First-principles data

a free-standing (100) film of 8 cation layers cut from tetragonal (P42/nmc) Hf0.5Zr0.5O2 (indexed on a 3.6 × 3.6 × 5.2 Å cell, Hf and Zr in alternate planes, with 1 × (3 O replaced by 2 N) on each face per 37 Å² cell) was studied in r2SCAN+rVV10 (remark: not checked against measurements; it may have no barrier to the lower form; only metastable), where its mid-film cation–anion polar displacement (in-plane magnitude) equals 0.036 Å and its absolute value of the out-of-plane polar displacement u_OOP (cations relative to anions, slab centre) equals 0.017 Å.